First-principles data

Q: What does r2SCAN give for Ag$_4$TeO$_5$ (I4/m)?
A: The calculated density is 7.72 g/cm^3, the decomposition energy ΔE$_d$ (compound minus competing phases) is 18 meV atom⁻¹ and the cohesive energy E$_c$ is 3.33 eV/atom.

Task: estimate the r2SCAN result for Rh$_4$O$_3$ (R32) (no spin).
Answer: E$_{form}$ -0.5 eV/atom

Task: estimate the r2SCAN result for Ag$_3$B$_2$ (P$\bar{3}$).
Answer: E$_{form}$ 0.1 eV/atom

Q: What does r2SCAN give for GdIn$_2$O$_4$ (P31m) (remark: the magnetic order is undecided)?
A: The maximum atomic magnetic moment μ$_{max}$ is 6.87 Bohr magnetons, the saturation magnetisation μ_0M_s is 0.26 T, the magnitude of the spin polarization at the Fermi level is 0.00 % and the FM stabilisation energy against the most favourable competing order is -3 meV per magnetic atom.